First-principles data

With DFT (LDA), we obtain for tetragonal Na₃PS₄ a cell parameter a of 6.761 angstrom and a unit cell dimension c of 6.891 angstrom. As measured, it has a = 6.952, c = 7.076 Å (tetragonal).